Simulation summary

DFT-r2SCAN gives MgCd3S2Se2 (Cm) (-3% biaxial strain in the (001) plane, other dimensions held) a hole effective mass m$_h$* harmonically averaged over directions of 0.357 m0.
DFT-PBE gives rhombohedral Ni$_2$Ti$_2$N$_3$F$_3$ (R3) (-1% (0001) biaxial strain) (remark: doubtful: the gap is so narrow that the bands may be inverted) a hole effective mass m$_h$* harmonically averaged over directions of 5.215 m0.
DFT-PBE gives a two-dimensional (2D) nanosheet of ordered Cd$_{0.5}$Hg$_{0.5}$Br$_2$ (in-plane uniaxial ε = +1.6%, ⊥ shortest lattice translation) a CBM effective mass of 0.48 m0.
DFT-PBE gives tetragonal Ba$_2$ZrNbO$_6$ (P4/mmm) (-0.8% (100) biaxial strain) a N(E) within ~0.2 eV of E$_F$ of 0.210 states/eV per atom.